Simulation summary

LDA on PBEsol geometries predicts that a random distribution of Zr on the Al sublattice of copper dialuminide (CuAl2) in #140 (6.2 defects per 100 lattice sites, i.e. 9% of the Al sublattice) (remark: many defects may have changed form on relaxing; not fully relaxed) has a density of states at the Fermi level of 0.35 states/(eV atom). PBEsol + non-self-consistent spin-orbit coupling on rescaled r2SCAN geometries gives an unsupported 0.21-nm-thick nanosheet with (110) faces, made of platinum dialuminide (PtAl2) in #225 (1 monolayer) a density of states at the Fermi level of 0.600 states/(eV atom). r2SCAN on PBEsol geometries gives a random distribution of Ge on the Al sublattice of nickel monoaluminide (NiAl) in #221 (6.1 defects per 100 lattice sites, i.e. 12% of the Al sublattice) a density of states at the Fermi level of 0.37 states/(eV atom). PBEsol on rescaled r2SCAN geometries gives a free-standing 0.84 nm diameter [0001] nanowire of Ni2Al3 in P-3m1 (20 atoms per repeat, as Al12Ni8) a density of states at the Fermi level of 0.787 states/(eV atom). PBEsol on rescaled r2SCAN geometries gives a freestanding nanowire (growth direction [010], diameter 0.47 nm) of palladium monosilicide (PdSi) in #62 (4 atoms per unit cell, composition Pd2Si2) an electronic DOS per atom at the Fermi energy (smearing applied, Fermi energy in the bandgap) of 0.0907 states/(eV atom). DFT-r2SCAN predicts that an unsupported 1.09-nm-thick nanosheet with (112) faces, made of niobium phosphide (NbP) in #109 (10 atomic planes, different top and bottom terminations (top: Nb), ordered array of 3.4 F adatoms per nm² on the upper surface) (remark: magnetic here, unlike the bulk, perhaps spuriously; functionals differ widely on its moments) has a density of states at the Fermi energy per conductor atom of 0.439 states/(eV atom). r2SCAN on PBEsol geometries gives chemical (antisite) disorder in titanium trialuminide (Al3Ti) in #139 (D022 structure, Bragg-Williams order parameter 0.89 (1 = perfect order, 0 = random), initialized ferromagnetically) (remark: this functional tends to overestimate metals' moments; relaxed without spin) a density of states at the Fermi level of 0.44 states/(eV atom) and a total energy per atom referenced to the perfect lattice of 0.058 eV/atom. LDA on PBEsol geometries gives amorphous Ni36Al54C10 (melt-quenched) (remark: some light atoms bonded to each other; not fully relaxed; a learned potential made the glass) a N(EF) of 0.34 states/(eV atom). RPBE on rescaled r2SCAN geometries predicts that a free-standing 1.09 nm diameter [0001] nanowire of Cu2Al3 in P-3m1 (32 atoms per repeat, as Al19Cu13) has a density of states at the Fermi level of 0.408 states/(eV atom). DFT-PBEsol gives vanadium atoms randomly occupying nickel lattice sites in nickel monosilicide (NiSi) in #62 (defect site fraction 3.1/100 overall, 6% on Ni sites, spin-polarized with FM initial guess) a density of states at the Fermi level of 0.34 states/(eV atom). PBEsol on rescaled r2SCAN geometries gives an unsupported 1.08-nm-thick nanosheet with (0001) faces, made of osmium (Os) in #194 (5-atomic-layer slab, ordered Cl adsorption on the top side at a coverage of 7.7 × 10¹⁴ atoms/cm²) a density of states at the Fermi energy per conductor atom of 1.03 states/(eV atom). RPBE on rescaled r2SCAN geometries predicts that an unsupported 1.12-nm-thick nanosheet with (0001) faces, made of rhenium (Re) in #194 (5-layer slab) has a density of states at the Fermi level of 0.855 states/(eV atom). PBEsol on rescaled r2SCAN geometries predicts that a free-standing 2.29 nm thick (100) film of ZrN in Fm-3m (10 atomic layers) has a density of states at the Fermi level of 0.329 states/(eV atom). PBEsol + non-self-consistent spin-orbit coupling on rescaled r2SCAN geometries predicts that a free-standing 3.02 nm thick (0001) film of MoP in P-6m2 (19 atomic layers, both faces Mo-terminated, with 5.5 O atoms/nm² adsorbed in an ordered layer on the top face) has a density of states at the Fermi energy per conductor atom of 0.489 states/(eV atom). RPBE on rescaled r2SCAN geometries predicts that an unsupported 2.86-nm-thick nanosheet with (001) faces, made of Ru2Al3 intermetallic in #139 (20-atomic-layer slab, Al-terminated on both sides, unrelaxed spacing of 1.26 Å to the subsurface Ru layer) has a density of states at the Fermi level of 0.240 states/(eV atom). RPBE on rescaled r2SCAN geometries gives a free-standing 2.9 nm thick (100) film of AuAl2 in Fm-3m (19 atomic layers, both faces Al-terminated) a density of states at the Fermi level of 0.383 states/(eV atom).